{"formula": "LiTaO2", "sg": "P6_3/mmc, hexagonal", "xc": "HSE06 hybrid DFT", "formation energy [eV atom⁻¹]": -2.47}
{"formula": "Th2Cu2In", "sg": "Cmmm", "xc": "r2SCAN meta-GGA", "net spin moment [Bohr magnetons per atom]": 0.00}
{"formula": "BaNi2Al5", "sg": "Immm", "case": "(011) surface, no spin", "xc": "r2SCAN meta-GGA", "specific surface energy [J m-2]": 1.27}
{"formula": "Ba2AlGe2", "sg": "Immm, orthorhombic", "xc": "r2SCAN meta-GGA", "K_0 [GPa]": 38}